compound & symmetry & system & theory & result \\
\hline
rock-salt LaTe & Fm-3m & - & LDA (VWN) & mean density of states in a window of roughly ±0.2 eV centred on E_F 0.748 states/eV per atom; ⟨v_F⟩ 5.955 10⁵ m/s \\
BaSc2TiO6 & R32 & at 2.5 GPa & PBE+U & calculated minimum direct band gap 2.305 eV \\